Calculated properties

Within a collision-limit estimate on r²SCAN-D4//PBE0-D3(BJ), the gas-phase reaction [GaMe2(OAc)]2 → 2 GaMe2(OAc) (remark: not checked against measurements) is found to have a common logarithm of an upper bound on the high-pressure-limit rate constant in s⁻¹ at 200 °C of 10.5, a common logarithm of an upper bound on the high-pressure-limit rate constant in s⁻¹ at 300 °C of 11.9 and a common logarithm of an upper bound on the high-pressure-limit rate constant in s⁻¹ at 400 °C of 12.9.
the gas-phase reaction TaMe5 → TaMe4 + Me was studied in a collision-limit estimate on ωB97M(2)//PBE0-D3(BJ) (remark: not checked against measurements), where its common logarithm of an upper bound on the high-pressure-limit rate constant in s⁻¹ at 200 °C equals -7.7, its common logarithm of an upper bound on the high-pressure-limit rate constant in s⁻¹ at 300 °C equals -3.1 and its common logarithm of an upper bound on the high-pressure-limit rate constant in s⁻¹ at 400 °C equals 0.2.